Simulation summary

compound; case; functional; remark; ΔE_sub (Sb from SbH3(g) − 3/2 H2(g), Al to Al(s)) [eV]
Sb_Al defect 5.5 Å beneath the Al-terminated (110) surface of γ-TiAl; indices of the four-atom cell; r2SCAN+rVV10 on rescaled rev-vdW-DF2 geometries; "the same calculation in rev-vdW-DF2 missed its lab check on pure metals; the slab may have a lower magnetic state"; -1.18